Computed values

formula & symmetry & system & theory & remark & result \\
\hline
C4 Hg1 Mn1 N4 Se4 & P1 & P$_\text{Se}$ defect, 1 in 8 & r2SCAN & - & largest on-site spin moment 4.117 μ_B \\
TiSn2S4Te2 & Cm & - & r2SCAN+D3(BJ) & doubtful: the cell and its end members may not have kept one structure & E$_{mix}$ (ref. Ti$_{3}$S$_{4}$Te$_{2}$ and Sn$_{3}$S$_{4}$Te$_{2}$, both C2/m) 36.50 meV/atom \\
Co1 Rh1 Ta4 & P4/mcc & - & r2SCAN & - & calculated VBM–CBM gap 0.00 eV \\
Rb2LiAlF6 & P-3m1 & (11-20) surface, 11.7 Å film & PBEsol & - & γ$_{surf}$ 0.28 J m⁻² \\